With r²SCAN+U, we obtain for BaMnMo2O8 (R-3) a field gradient Vzz (Ba) of -2.70 ×10²¹ V/m², a field gradient's asymmetry (Ba) of 0.00, a quadrupole coupling size (Ba) of 15.4 MHz, a highest NQR line (Ba) of 7.70 MHz, a field gradient Vzz (Mn) of -0.182 ×10²¹ V/m² and a field gradient's asymmetry (Mn) of 0.01. With r²SCAN+rVV10, we obtain for Ba8NiAg2 (C2/m) a field gradient Vzz (Ni) of -2.79 ×10²¹ V/m², a field gradient's asymmetry (Ni) of 0.36, a quadrupole coupling size (Ni) of 10.9 MHz, a highest NQR line (Ni) of 5.58 MHz, a field gradient Vzz (Ag) of 5.94 ×10²¹ V/m² and a field gradient's asymmetry (Ag) of 0.02. Calculations on ScAuSi (P-6m2) with DFT (r2SCAN) yield a field gradient Vzz (Si) of 3.79 ×10²¹ V/m² and a field gradient's asymmetry (Si) of 0.00. With DFT (r2SCAN), we obtain for Y3Fe2Si4 (C2/m) a field gradient Vzz (Fe) of 3.76 ×10²¹ V/m² and a field gradient's asymmetry (Fe) of 0.34. With r²SCAN+U, we obtain for MnSn2SbO8 (Cmmm) a field gradient Vzz (Sb) of -3.20 ×10²¹ V/m², a field gradient's asymmetry (Sb) of 0.14, a quadrupole coupling size (Sb) of 42.0 MHz and a highest NQR line (Sb) of 12.5 MHz. Calculations on Rb4BeSb2 (R-3m) with r²SCAN+rVV10 yield a field gradient Vzz (Be) of -1.05 ×10²¹ V/m², a field gradient's asymmetry (Be) of 0.00, a quadrupole coupling size (Be) of 1.34 MHz, a highest NQR line (Be) of 0.669 MHz, a field gradient Vzz (Sb) of -2.98 ×10²¹ V/m² and a field gradient's asymmetry (Sb) of 0.00. Calculations on Ba2Mg16Al (R3m) with DFT (r2SCAN) yield a field gradient Vzz (Al) of -1.16 ×10²¹ V/m², a field gradient's asymmetry (Al) of 0.00, a quadrupole coupling size (Al) of 4.11 MHz and a highest NQR line (Al) of 1.23 MHz. With r²SCAN+rVV10, we obtain for Be2(BO3)(OH)·H2O (P1) a field gradient Vzz (B) of 2.60 ×10²¹ V/m², a field gradient's asymmetry (B) of 0.01, a quadrupole coupling size (B) of 2.56 MHz and a highest NQR line (B) of 1.28 MHz. With DFT (r2SCAN), we obtain for HfTa2B6 (P6/mmm) a field gradient Vzz (Hf) of 7.63 ×10²¹ V/m², a field gradient's asymmetry (Hf) of 0.00, a quadrupole coupling size (Hf) of 622 MHz, a highest NQR line (Hf) of 133 MHz, a field gradient Vzz (Ta) of 11.2 ×10²¹ V/m² and a field gradient's asymmetry (Ta) of 0.00. With DFT (r2SCAN), we obtain for MgNi15Sn4 (P4/mmm) a field gradient Vzz (Mg) of 0.27 ×10²¹ V/m², a field gradient's asymmetry (Mg) of 0.00, a quadrupole coupling size (Mg) of 1.28 MHz and a highest NQR line (Mg) of 0.383 MHz. Calculations on Ba2Mg5Zn4 (C2/m) with DFT (r2SCAN) yield a field gradient Vzz (Ba) of 4.84 ×10²¹ V/m², a field gradient's asymmetry (Ba) of 0.33, a quadrupole coupling size (Ba) of 27.6 MHz and a highest NQR line (Ba) of 14.1 MHz. With DFT (r2SCAN), we obtain for Pd3SnTe (Pmc21) a field gradient Vzz (Sn) of 14.5 ×10²¹ V/m², a field gradient's asymmetry (Sn) of 0.32, a field gradient Vzz (Te) of -18.8 ×10²¹ V/m² and a field gradient's asymmetry (Te) of 0.67. With DFT (r2SCAN), we obtain for Y4GaGe3 (Pmm2) a field gradient Vzz (Ga) of -6.13 ×10²¹ V/m², a field gradient's asymmetry (Ga) of 0.68, a quadrupole coupling size (Ga) of 25.4 MHz and a highest NQR line (Ga) of 13.6 MHz. Calculations on YMoN3 (C2/c) with DFT (r2SCAN) yield a field gradient Vzz (Mo) of 6.87 ×10²¹ V/m², a field gradient's asymmetry (Mo) of 0.63, a quadrupole coupling size (Mo) of 3.65 MHz and a highest NQR line (Mo) of 1.03 MHz. With r²SCAN+rVV10, we obtain for Pu(SO4)(TeO3) (P21/c) a field gradient Vzz (Te) of -52.3 ×10²¹ V/m², a field gradient's asymmetry (Te) of 0.21, a field gradient Vzz (S) of 2.56 ×10²¹ V/m², a field gradient's asymmetry (S) of 0.85, a quadrupole coupling size (S) of 4.30 MHz and a highest NQR line (S) of 2.39 MHz. Calculations on RbAc2CuS4 (Cmcm) with r²SCAN+rVV10 yield a field gradient Vzz (Rb) of -1.71 ×10²¹ V/m², a field gradient's asymmetry (Rb) of 0.50, a quadrupole coupling size (Rb) of 5.53 MHz, a highest NQR line (Rb) of 2.88 MHz, a field gradient Vzz (Cu) of -0.85 ×10²¹ V/m² and a field gradient's asymmetry (Cu) of 0.47. Calculations on C14H6Ag2N2NiO10 (P-1) with r²SCAN+rVV10 yield a field gradient Vzz (Ag) of -10.2 ×10²¹ V/m², a field gradient's asymmetry (Ag) of 0.59, a field gradient Vzz (Ni) of -6.09 ×10²¹ V/m², a field gradient's asymmetry (Ni) of 0.88, a quadrupole coupling size (Ni) of 23.8 MHz and a highest NQR line (Ni) of 13.4 MHz. With DFT (r2SCAN), we obtain for Mg6GaBi (Amm2) a field gradient Vzz (Ga) of -3.78 ×10²¹ V/m², a field gradient's asymmetry (Ga) of 0.48, a quadrupole coupling size (Ga) of 15.6 MHz, a highest NQR line (Ga) of 8.10 MHz, a field gradient Vzz (Bi) of -14.6 ×10²¹ V/m² and a field gradient's asymmetry (Bi) of 0.59. Calculations on RuGe2 (C2/m) with DFT (r2SCAN) yield a field gradient Vzz (Ru) of 8.20 ×10²¹ V/m², a field gradient's asymmetry (Ru) of 0.77, a quadrupole coupling size (Ru) of 91.2 MHz and a highest NQR line (Ru) of 25.1 MHz. Calculations on CsRbZrTe3 (C2/c) with r²SCAN+rVV10 yield a field gradient Vzz (Cs) of -5.08 ×10²¹ V/m², a field gradient's asymmetry (Cs) of 0.49, a quadrupole coupling size (Cs) of 0.421 MHz, a highest NQR line (Cs) of 0.088 MHz, a field gradient Vzz (Rb) of -3.24 ×10²¹ V/m² and a field gradient's asymmetry (Rb) of 0.54. Calculations on YCBr (C2/m) with r²SCAN+rVV10 yield a field gradient Vzz (Y) of -6.30 ×10²¹ V/m², a field gradient's asymmetry (Y) of 0.11, a field gradient Vzz (C) of -4.68 ×10²¹ V/m², a field gradient's asymmetry (C) of 0.09, a field gradient Vzz (Br) of 3.52 ×10²¹ V/m² and a field gradient's asymmetry (Br) of 0.14. With DFT (r2SCAN), we obtain for lithium barium phosphate (P31c) a field gradient Vzz (Li) of 0.068 ×10²¹ V/m², a field gradient's asymmetry (Li) of 0.01, a quadrupole coupling size (Li) of 0.065 MHz, a highest NQR line (Li) of 0.033 MHz, a field gradient Vzz (Ba) of -13.3 ×10²¹ V/m² and a field gradient's asymmetry (Ba) of 0.01. With DFT (r2SCAN), we obtain for Na2Gd2Ti3O10 (I4/mmm) a field gradient Vzz (Na) of -0.61 ×10²¹ V/m², a field gradient's asymmetry (Na) of 0.00, a quadrupole coupling size (Na) of 1.54 MHz, a highest NQR line (Na) of 0.768 MHz, a field gradient Vzz (Gd) of 4.06 ×10²¹ V/m² and a field gradient's asymmetry (Gd) of 0.00. Calculations on Pr7Ni3 (P63mc) with DFT (r2SCAN) yield a field gradient Vzz (Ni) of 5.38 ×10²¹ V/m², a field gradient's asymmetry (Ni) of 0.74, a quadrupole coupling size (Ni) of 21.1 MHz and a highest NQR line (Ni) of 11.5 MHz.